brookite TiO2:Sn (1 Sn_Ti in 8 f.u.), SG P1, stress = 0 / r²SCAN+rVV10 (remark: not checked against measurements; the brookite cell's phonons weren't tested) / average Ti bond length: 1.945 Å / effective number of neighbours coordinating titanium: 5.7 / average Sn bond length: 2.040 Å / effective number of neighbours coordinating tin: 6
Ge-alloyed anatase TiO2 with 2 Ge on the Ti sublattice per 8 formula units, one SQS realization, zero-stress geometry, s.g. C2/m / r²SCAN+rVV10 (remark: not checked against measurements) / average Ti bond length: 1.943 Å / min. Ti bond length: 1.915 Å / effective number of neighbours coordinating titanium: 6 / maximum deviation of titanium from its ideal crystallographic position: 0.03 Å / average Ge bond length: 1.894 Å / min. Ge bond length: 1.883 Å
coherent rutile TiO2/GeO2 multilayer with periodic (001) stacking, 2/2 cation-plane stacking, zero stress, P-421m symmetry / r²SCAN+rVV10 (remark: not checked against measurements) / average Ti bond length: 1.951 Å / min. Ti bond length: 1.948 Å / effective number of neighbours coordinating titanium: 6 / maximum deviation of titanium from its ideal crystallographic position: 0.00 Å / average Ge bond length: 1.897 Å / min. Ge bond length: 1.886 Å
Hf-alloyed anatase TiO2 with 1 Hf on the Ti sublattice per 8 formula units, fully relaxed, space group P-42m / r²SCAN+rVV10 (remark: not checked against measurements) / average Ti bond length: 1.949 Å / effective number of neighbours coordinating titanium: 5.9 / average Hf bond length: 2.047 Å / effective number of neighbours coordinating hafnium: 5.9
anatase TiO2:Al,Ta (2 Al and 2 Ta at Ti sites, 8-formula-unit cell), energetically preferred among sampled configurations, mechanically free, C222 structure / r²SCAN+rVV10 (remark: not checked against measurements) / average Ti bond length: 1.946 Å / min. Ti bond length: 1.885 Å / effective number of neighbours coordinating titanium: 5.9 / maximum deviation of titanium from its ideal crystallographic position: 0.07 Å / average Ta bond length: 1.971 Å / min. Ta bond length: 1.958 Å
anatase TiO2, (112) film at -3% biaxial strain, space group C2/c / r²SCAN+rVV10 (remark: not checked against measurements) / average Ti bond length: 1.933 Å / min. Ti bond length: 1.909 Å / effective number of neighbours coordinating titanium: 6 / maximum deviation of titanium from its ideal crystallographic position: 0.07 Å / maximum deviation of oxygen from its ideal crystallographic position: 0.06 Å
oxygen-deficient brookite TiO2 with 1 O vacancy and 2 Ti-site Lu per 8 f.u., space group P-1, lowest-energy configuration sampled, fully relaxed at zero pressure / r²SCAN+rVV10 (remark: not checked against measurements; the brookite cell is partly reconstructed; the brookite cell's phonons weren't tested) / average Ti bond length: 1.915 Å / effective number of neighbours coordinating titanium: 5.1 / average Lu bond length: 2.226 Å / effective number of neighbours coordinating lutetium: 6.8
rutile cell of 8 TiO2 formula units in which germanium replaces 1 of the titanium atoms, (110) epi layer, fully strained to IrO2, sp. gr. C1m1 / r²SCAN+rVV10 (remark: not checked against measurements; for one orientation of the dopants) / average Ti bond length: 1.949 Å / min. Ti bond length: 1.854 Å / effective number of neighbours coordinating titanium: 5.4 / maximum deviation of titanium from its ideal crystallographic position: 0.19 Å / average Ge bond length: 1.923 Å / min. Ge bond length: 1.893 Å
anatase TiO2 with 2 In for Ti and 2 Cl for O in 8 formula units, lowest arrangement found, stress-free, space group Cm / r²SCAN+rVV10 (remark: not checked against measurements; the anatase cell is probably only metastable) / average Ti bond length: 1.892 Å / min. Ti bond length: 1.774 Å / effective number of neighbours coordinating titanium: 4.7 / maximum deviation of titanium from its ideal crystallographic position: 0.58 Å / average In bond length: 2.147 Å / min. In bond length: 2.090 Å
rutile TiO2, P21/c phase, (101) film under 25% of the coherent epitaxial strain for RhO2 / r²SCAN+rVV10 (remark: not checked against measurements) / average Ti bond length: 1.952 Å / min. Ti bond length: 1.944 Å / effective number of neighbours coordinating titanium: 6 / maximum deviation of titanium from its ideal crystallographic position: 0.00 Å / maximum deviation of oxygen from its ideal crystallographic position: 0.01 Å
rutile cell of 8 TiO2 formula units in which zirconium replaces 3 of the titanium atoms, SQS, no configurational averaging, zero stress, space group: Cm / r²SCAN+rVV10 (remark: not checked against measurements) / average Ti bond length: 1.960 Å / min. Ti bond length: 1.893 Å / effective number of neighbours coordinating titanium: 5.7 / maximum deviation of titanium from its ideal crystallographic position: 0.16 Å / average Zr bond length: 2.078 Å / min. Zr bond length: 2.025 Å
anatase TiO2:Sc,Sb (1 Sc and 1 Sb at Ti sites, 8-formula-unit cell), most stable ordering identified (Cm), optimized at zero stress / r²SCAN+rVV10 (remark: not checked against measurements) / average Ti bond length: 1.948 Å / min. Ti bond length: 1.895 Å / effective number of neighbours coordinating titanium: 5.9 / maximum deviation of titanium from its ideal crystallographic position: 0.09 Å / average Sc bond length: 2.065 Å / min. Sc bond length: 2.026 Å